formula  symmetry  theory  remark  energy of formation [eV per atom]
Ni5Mg4Ga  P4/m  DFT-LDA  doubtful: it includes the strain energy of another functional's geometry  -0.2
PtPdSi  Pm  AM05  doubtful: it includes the strain energy of another functional's geometry  -0.7
rhombohedral ZrMg2GeO6  R3  MACE-MPA-0 (machine-learned potential)  -  -2.7
monoclinic zinc tin nitride  Pm  GGA-PBE  -  0.2
hexagonal TaAlSe4  P-6m2  GGA-PBE  doubtful: it includes the strain energy of another functional's geometry  -0.6
ZrTiSi2  Cmmm  r²SCAN  -  -0.5
tetragonal AgCuIrRu  P4mm  SevenNet-l3i5 (machine-learned potential)  -  0.2
HfZrTi2Ge2Si6  C2  PET-OMat-S (machine-learned potential)  -  -0.5